First-principles data

PbGeF6 (R-3); PBE0; net magnetic moment 0.00 μB/atom
SrMg5In2 (Immm); r²SCAN+rVV10; net magnetic moment 0.00 μB/atom
HgCTe (Pmma); r²SCAN+rVV10; net magnetic moment 0.00 μB/atom
PdBi7Sb24S48 (P1); r²SCAN+rVV10 (remark: the magnetic order is undecided); net magnetic moment 0.01 μB/atom
ZrNI (R-3m); r²SCAN+rVV10; net magnetic moment 0.00 μB/atom
Sb2TeSe2 (R3m); optB86b-vdW; net magnetic moment 0.00 μB/atom
In3ZnBa2 (Cm); r²SCAN+rVV10; net magnetic moment 0.00 μB/atom
Zr6ZnN4 (Cmcm); r²SCAN; net magnetic moment 0.00 μB/atom
La2W2O9 (P-1); r²SCAN+rVV10; net magnetic moment 0.00 μB/atom
CoFe6Si (P4/mmm); r²SCAN; net magnetic moment 2.12 μB/atom
zinc-blende CdS (F-43m); r²SCANh; net magnetic moment 0.00 μB/atom
RhPS (P2_13); r²SCAN; net magnetic moment 0.00 μB/atom
Ga8Zn3Mg3 (Immm); r²SCAN; net magnetic moment 0.00 μB/atom
Cd2AgLi9 (P-1); r²SCAN+rVV10; net magnetic moment 0.00 μB/atom
MgCaF4 (P2_1/c); r²SCAN; net magnetic moment 0.00 μB/atom
IrCo3Sc2 (P6_3/mmc); r²SCAN; net magnetic moment 0.00 μB/atom